a learned potential (on structures that it relaxed and DFT didn't) gives beta-Li3N (P63/mmc) (ion: Li, by: vacancy, directions: 3) a migration barrier for Li by vacancies in all three directions, by a learned potential of 0.12 eV.